Simulation summary

With r²SCAN, we obtain for an In atom (neighbours O at 2.04, 2.07, 2.11, 2.17 and 2.56 Å; nearest metal Ga at 3.22 Å; 2.47 Å from the defect) at an O vacancy (charge +2; the missing O was bonded to 3 In; nearest metals In at 2.1 Å, In at 2.4 Å, In at 2.5 Å, Ga at 3.1 Å and Zn at 3.5 Å) in amorphous In-Ga-Zn-O (In:Ga:Zn = 5:1:3) (remark: such values missed their lab check, which had only other elements; a learned potential made the glass) a quadrupole coupling C_Q of ¹¹⁵In of 302 MHz and a field-gradient asymmetry η of 0.31.
With harmonic transition-state theory on RPBE//rev-vdW-DF2, we obtain for the reaction Mo(EtCp)* → Mo* + (EtCp)* on Mo(110) a log10 of the forward rate constant in s⁻¹ (200 °C) of 12.0, a log10 of the forward rate constant in s⁻¹ (300 °C) of 12.2, a log10 of the forward rate constant in s⁻¹ (400 °C) of 12.4 and a log10 of the backward rate constant in s⁻¹ (300 °C, per site at unit coverages) of 9.2.
Calculations on the gas-phase DEA channel AuCl(PH3) + e⁻ → AuCl⁻ + PH3 with ωB97M-V//ωB97X-D3(BJ) (remark: not checked against measurements) yield a thermochemical threshold energy at 0 K of 0.24 eV.
Calculations on a substitutional magnesium dopant (Mg_{Co}) in face-centered cubic Co with RPBE (remark: this method missed its lab check) yield a change in formation energy at a hydrostatic volume change of -1.5% of 98 meV, a change in formation energy at a hydrostatic volume change of +1.5% of -99 meV, a change in formation energy at -2% biaxial strain in the (111) plane of 189 meV, a change in formation energy at +2% biaxial strain in the (111) plane of -192 meV, a change in formation energy at -1% strain under uniaxial stress along [100] of 16 meV and a change in formation energy at +1% strain under uniaxial stress along [100] of -19 meV.
Calculations on a Zn atom (bonded to 4 O; 1.74 Å from the defect) at an O vacancy (charge +2; the missing O was bonded to 1 In and 3 Zn; nearest metals Zn at 1.7 Å, In at 2.0 Å, Zn at 2.6 Å, Zn at 3.1 Å and Zn at 3.2 Å) in amorphous indium-zinc oxide (1:3 In:Zn) with r²SCAN (remark: not checked against measurements; a learned potential made the glass; without the cell's charged background, about 0.2 eV higher per unit of positive charge; with the core hole its sign may differ) yield an initial-state Zn 1s binding-energy shift (relative to its element's mean in the defect-free film) of 0.06 eV and an initial-state Zn 1s binding-energy shift (relative to the same atom without the defect) of -0.22 eV.
Calculations on Ta at the coincidence interface of Rh(111) with O-terminated α-quartz SiO2(0001) (one solute atom per 0.81 nm², matched at 13:4 surface cells, rotated by 13.9°, SiO2 strained by -1.5% and -1.5%) with RPBE (remark: not checked against measurements; an idealized interface, with no sites tried inside the SiO2) yield a segregation energy from a substitutional site in bulk Rh (negative if bound) (most stable site) of -1.77 eV.
Calculations on an In atom (neighbours O at 2.17, 2.19, 2.19, 2.27, 2.29 and 2.33 Å; nearest metal Zn at 2.89 Å; 4.27 Å from the defect) at an O vacancy (charge +1; the missing O was bonded to 3 In; nearest metals In at 1.8 Å, In at 2.3 Å, In at 2.7 Å, In at 3.8 Å and In at 3.9 Å) in amorphous In-Ga-Zn-O (In:Ga:Zn = 4:1:1) with HSE06 on r2SCAN geometries (remark: not checked against measurements; a learned potential made the glass; it may ionize in a larger cell; this method's Ga and In couplings were 30 to 70% too small in two measured radicals; the isotropic part lacks core polarization; this form is never the stable one in HSE06) yield an isotropic ¹¹⁵In hyperfine coupling of 255 MHz, a principal ¹¹⁵In hyperfine value (smallest in size) of 253 MHz, a principal ¹¹⁵In hyperfine value (middle in size) of 253 MHz and a principal ¹¹⁵In hyperfine value (largest in size) of 259 MHz.
Calculations on a surface Ti atom (bonded to 8 Si, and to I of the adsorbate; 0.1 Å above the adsorbate-free surface's top heavy atom; one of 2 alike) beside intact adsorbed HfI4 on bare C54-TiSi2(001) (coverage 0.64 per nm²) with PBEsol ΔSCF on r2SCAN+rVV10 geometries (remark: its lab check passed, but had no case like this; the thin slab distorts; the surface is metastable, as it has a lower form) yield a core-level Ti 2p3/2 binding-energy shift (relative to the substrate's own line) of 0.56 eV.